First-principles data

orthorhombic SiI3F (Pnma, no. 62), at 4.5 GPa by HSE06+D3(BJ) → computed min. direct gap 3.652 eV
cubic Fe3Ga (Pm-3n, no. 223) by PBEsol → heat of formation -0.09 eV per atom
rhombohedral In3Ga3PAs5 (R3, no. 146) by HSE06 → computed min. direct gap 0.499 eV
cubic Pb2FeH6 (Fm-3m, no. 225) by PET-OMat-S (machine-learned potential) → softest optical mode frequency at q = 0 (negative if unstable) 58.03 cm^-1